Calculated properties

DFT (PBE) gives the (110) surface of CaV2O6 (C2/m) (10.4 Å film) a surface formation energy of 0.42 J/m².
HSE06@PBE gives a beta-N₄Si₃(0001) slab (7.3 Å slab) a computed band gap of 3.21 eV. In the lab, bulk N4Si3 (amorphous) shows a band gap of 5.0 eV (approximate value).
PBE+D4 gives an Al₂Ga₃P₅(010) slab (Cm) (5.7 Å slab) an ionization energy of 5.51 eV.
PBE0@PBE gives a nanosheet of GaInSSe (R3m) (3 layers thick) a computed Eg (direct) of 2.193 eV.
DFT (PBE) predicts that a CoFe₂Mn(11-20) slab (P3m1) (7.3 Å slab) (remark: doubtful) has an E_vac − EF of 4.30 eV.
HSE06@PBE gives NaLiTaNbO6 (R3) a computed band gap of 5.11 eV.
HSE06@PBE gives NbN (I41md) a computed band gap of 0.86 eV. Experimentally, NbN (phase not stated) has a band gap of 0 eV (a metal, no gap).
rVV10 predicts that a sheet of tetradymite-type Sb2SeTe2 (R-3m) (2 layers) has a cleavage energy of 0.43 J/m².